Formula & Symmetry & System & Theory & Remark & Result \\
\hline
HfZrO4 & Pc & Si on Hf's site next to a vacancy of O, on the O site with 2 Hf + 2 Zr neighbours at a mean 2.19 Å, net spin 1 μB at charge +1 and 0 μB at charge 0, in a metastable form at charge 0 & r2SCAN & one charge is never the lowest (negative U); such values missed their lab check & reorganisation energy λ for q = +1, starting at the q = 0 equilibrium geometry 0.82 eV; Huang–Rhys factor on the q = +1 potential energy surface, starting from the q = 0 structure 21; energy of the effective phonon mode at charge +1, 1D configuration coordinate for the +1/0 transition 31 meV; reorganisation energy λ for q = 0, starting at the q = +1 equilibrium geometry 0.74 eV; Huang–Rhys factor on the q = 0 potential energy surface, starting from the q = +1 structure 19; energy of the effective phonon mode at charge 0, 1D configuration coordinate for the +1/0 transition 30 meV \\
CuAu-type InGaAs$_{2}$ & - & Pd-on-Ga substitution, N↑ − N↓ equivalent to 1 μB at q = 0 and 0 μB at q = -1 & r2SCAN & one charge would lose its carrier to a band; from an extrapolated curve; such values missed their lab check & reorganisation energy λ for q = 0, starting at the q = -1 equilibrium geometry 0.11 eV; Huang–Rhys factor on the q = 0 potential energy surface, starting from the q = -1 structure 12 \\